Computed values

Within B2GP-PLYP-D3(BJ)//ωB97X-D3(BJ), the gas-phase ion-pair formation e⁻ + PCl2(NEt2) → PCl(NEt2)⁺ + Cl⁻ + e⁻ (remark: not checked against measurements) is found to have a thermochemical threshold energy at 0 K of 6.29 eV. the gas-phase ion-pair formation e⁻ + Nb(NtBu)F → Nb(NtBu)⁺ + F⁻ + e⁻ was studied in B2GP-PLYP-D3(BJ)//ωB97X-D3(BJ) (remark: not checked against measurements), where its thermochemical threshold energy at 0 K equals 9.07 eV. Within PBE0-D3(BJ)//ωB97X-D3(BJ), the gas-phase dissociative ionization e⁻ + SiHMe3 → SiMe3⁺ + H + 2 e⁻ (remark: not checked against measurements) is found to have a thermochemical threshold energy at 0 K of 10.03 eV. Within B2GP-PLYP-D3(BJ)//ωB97X-D3(BJ), the formation of the HfCl3⁺/GeH3⁻ ion pair in electron collisions with free Hf(GeH3)Cl3 molecules (remark: not checked against measurements) is found to have a thermochemical threshold energy at 0 K of 9.00 eV. the appearance of Cl⁺ from gaseous WO2Cl2 under electron impact (co-products: WO2Cl + 2 e⁻) was studied in PBE0-D3(BJ)//ωB97X-D3(BJ) (remark: not checked against measurements), where its thermochemical threshold energy at 0 K equals 17.59 eV. the F-loss channel forming TiFCl2⁻ in DEA to gaseous TiF2Cl2 was studied in ωB97M-V//ωB97X-D3(BJ) (remark: not checked against measurements; unsure, as CCSD(T) disagrees), where its thermochemical threshold energy at 0 K equals 3.49 eV. the gas-phase dissociative electron attachment e⁻ + Rh(CO)2(NO) → Rh(CO)2⁻ + NO was studied in ωB97M-V//ωB97X-D3(BJ) (remark: not checked against measurements), where its thermochemical threshold energy at 0 K equals -0.23 eV. the gas-phase dissociative electron attachment e⁻ + CF3I → CF2I + F⁻ was studied in CCSD(T)//ωB97X-D3(BJ) (remark: not checked against measurements), where its thermochemical threshold energy at 0 K equals 1.78 eV. the gas-phase ion-pair formation e⁻ + Hf(NMe2)2(OEt) → Hf(NMe2)(OEt)⁺ + NMe2⁻ + e⁻ was studied in PBE0-D3(BJ)//ωB97X-D3(BJ) (remark: not checked against measurements), where its thermochemical threshold energy at 0 K equals 9.04 eV. Within PBE0-D3(BJ)//ωB97X-D3(BJ), dissociative electron ionisation of an isolated InCl(OH2) molecule into In(OH2)⁺, atomic chlorine and 2 outgoing electrons (remark: not checked against measurements) is found to have a thermochemical threshold energy at 0 K of 9.67 eV. Within PBE0-D3(BJ)//ωB97X-D3(BJ), the formation of the SnCl2(NH2)⁺/NH2⁻ ion pair in electron collisions with free SnCl2(NH2)2 molecules (remark: not checked against measurements) is found to have a thermochemical threshold energy at 0 K of 10.39 eV. the dissociative (e,2e) ionization of gas-phase Fe(C6H6) to Fe⁺ and neutral C6H6 was studied in B2GP-PLYP-D3(BJ)//ωB97X-D3(BJ) (remark: not checked against measurements; a ground state's spin is unsure), where its thermochemical threshold energy at 0 K equals 7.98 eV. Within r2SCAN-D4//ωB97X-D3(BJ), the gas-phase dissociative electron attachment e⁻ + SiMe2(NHSiMe3) → SiMe2⁻ + NHSiMe3 (remark: not checked against measurements) is found to have a thermochemical threshold energy at 0 K of 3.17 eV. the gas-phase dissociative electron attachment e⁻ + MeCH=NH → CH2CHNH + H⁻ (parent molecule: ethanimine) was studied in PBE0-D3(BJ)//ωB97X-D3(BJ) (remark: not checked against measurements), where its thermochemical threshold energy at 0 K equals 3.15 eV. the gas-phase dissociative electron attachment e⁻ + HfCl(NMe2)3 → Hf(NMe2)3 + Cl⁻ was studied in r2SCAN-D4//ωB97X-D3(BJ) (remark: not checked against measurements), where its thermochemical threshold energy at 0 K equals 2.07 eV. the electron-impact fragmentation of HfCl3(OAc) gas into the cation HfCl2(OAc)⁺ and the atomic anion Cl⁻ was studied in B2GP-PLYP-D3(BJ)//ωB97X-D3(BJ) (remark: not checked against measurements), where its thermochemical threshold energy at 0 K equals 8.04 eV.